Crystal, Symmetry, Case, Functional, Remark, Result
Ca2 Ga1 Ni1 Pt1, "Imm2, no. 44", under 1.5 GPa, MACE-MPA-0 (machine-learned potential), without LO-TO splitting, maximum zone-center phonon frequency (no LO-TO splitting) 199 cm-1
Al3 As4 Cd4 Ga1 O4, "P1, no. 1", -, r2SCAN meta-GGA, -, hole effective mass mh* harmonically averaged over directions 0.597 m0
B1 Br1 Cl1 I1, "P21/m, no. 11", -, HSE06+D3, -, calculated energy gap 4.5 eV
Br1 I1 Pb1, "R-3m, no. 166", under biaxial strain of +1% in the (0001) plane, DFT-LDA, without LO-TO splitting, maximum zone-center phonon frequency (no LO-TO splitting) 138 cm-1
Ge1 Zr2, "I4/mcm, no. 140", -, MACE-MPA-0 (machine-learned potential), -, bulk modulus K 114 GPa
Co4 Nb3 Zn1, "R-3m, no. 166", -, DFT-LDA, -, density of states N(E) averaged over approximately EF ± 0.2 eV 1.010 states/eV per atom; spin polarisation near the Fermi level -7.09 %; largest on-site spin moment 1.054 Bohr magnetons
Ir3 Nb2, "Immm, no. 71", -, AM05, -, calculated energy gap 0.0 eV
Br1 I1 Nb1 O1, "P1, no. 1", -, HSE06+D3(BJ), -, arithmetic mean of the Voigt and Reuss shear moduli 24.77 GPa; aggregate Young's modulus Y (VRH) 59.84 GPa; max. Γ phonon freq. (computed cell) 532.3 cm-1; mixing energy relative to NbOBr2 and NbOI2 in the C2 structure 7.973 meV atom⁻¹; polycrystalline Poisson's ratio ν (Hill average) 0.208